{"formula": "amorphous SiO2 with 4.1 OH per nm²", "case": "reaction O-H* + O-Fe(C5H5)* → (O)2Fe* + CpH (later ligand exchange; following O-H* + FeCp2 → O-Fe(C5H5)* + CpH; the grafted Fe is bonded to one O and one OH of the surface), 1.45 nm² cell", "xc": "r²SCAN+rVV10", "remark": "may be largely strain; one patch of a glass that a learned potential made", "length of the newly formed Fe-O bond in the product [Å]": 1.83}
{"formula": "2H-WS2", "sg": "P63/mmc", "case": "Cl on S's site next to Mo on W's site, 2H polytype, at the measured lattice, charge +1, atom: Mo with 5 S at 2.39 to 2.40 Å and 1 Cl at 2.46 Å, part of the defect", "xc": "r²SCAN ΔSCF", "remark": "such values missed their lab check, which had only other elements", "Mo 3d core-level shift with respect to Mo_W in the 0 charge state [eV]": 0.64, "initial-state Mo 3d binding-energy shift with respect to the Mo_W defect with charge 0 [eV]": 0.68, "final-state screening term in ΔEB(Mo 3d) relative to Mo_W(q = 0) [eV]": -0.04}